{"formula": "Mg3Ir2PtIn3", "sg": "P-62m", "case": "(10-10) surface, 13.2 Å film", "xc": "vdW-DF-C09", "remark": "doubtful: it includes the strain energy of another functional's geometry", "surface energy [J m⁻²]": 1.53}
{"formula": "W2TiMoS8", "sg": "P3m1", "case": "neutral S vacancy (site 6 of 8), 48-atom cell", "xc": "HSEsol", "density of electronic states g(E) within roughly 0.4 eV on either side of the Fermi level [states/eV per atom]": 0.098}
{"formula": "magnetite (Fe3O4)", "sg": "Fd-3m", "case": "C substituting for O, 1 in 16", "xc": "HSE06 hybrid DFT", "density of electronic states g(E) within roughly 0.4 eV on either side of the Fermi level [states/eV per atom]": 0.110, "spin polarization near EF [%]": -99.76, "net spin magnetization integrated over the cell [μ_B]": 52, "maximum local spin moment [μ_B]": 4.085}
{"formula": "YAuO (100)", "sg": "P4/nmm", "case": "thickness t = 5.7 Å", "xc": "HSE06 hybrid DFT", "electron affinity (EA) [eV]": 2.82}
{"formula": "WSSe", "sg": "Pmma", "case": "sheet, N = 2 layers", "xc": "rev-vdW-DF2", "hole conductivity effective mass (directional harmonic mean) [m₀]": 1.091}
{"formula": "TaNb2C3 (100)", "sg": "P4/nmm", "case": "thickness t = 9.4 Å", "xc": "r²SCAN+SOC", "vacuum work function [eV]": 3.80}
{"formula": "YbHg3", "sg": "P63/mmc", "case": "(0001) surface, 9.9 Å film", "xc": "MACE-MPA-0 (machine-learned potential)", "surface energy [J m⁻²]": 0.48}
{"formula": "SnGe5Se3Te3", "sg": "Cm", "xc": "DFT (PBEsol)", "median ħω of optical transitions [eV]": 1.602}
{"formula": "B-Nb2O5", "sg": "C2/c", "case": "Pb substituting for Nb, 1 in 8", "xc": "HSE06 hybrid DFT", "computed electronic gap between occupied and empty levels [eV]": 1.851, "net spin magnetization integrated over the cell [μ_B]": 1, "maximum local spin moment [μ_B]": 0.601}
{"formula": "Ru2NiB2", "sg": "P4/mbm", "case": "neutral interstitial hydrogen (H_i), 40-atom host supercell", "xc": "r2SCAN meta-GGA", "density of electronic states g(E) within roughly 0.4 eV on either side of the Fermi level [states/eV per atom]": 0.609}
{"formula": "Mg2YPd3", "sg": "P4/mmm", "case": "neutral interstitial oxygen (O_i), 24-site supercell, all Δμ = 0 relative to the elemental phases", "xc": "DFT (PBEsol)", "formation energy [eV]": -3.97}
{"formula": "lithium chloride", "sg": "F-43m", "case": "neutral missing chlorine atom (v_Cl), 54-atom host supercell", "xc": "HSE06 hybrid DFT", "computed widest gap in the density of states around EF [eV]": 4.602, "computed electronic gap between occupied and empty levels [eV]": 1.497, "net spin magnetization integrated over the cell [μ_B]": 1, "maximum local spin moment [μ_B]": 0.038, "experiment": "undoped LiCl (Fm-3m): band gap = 9.5 eV (approximate, exciton absorption not clearly separated, optical absorption)"}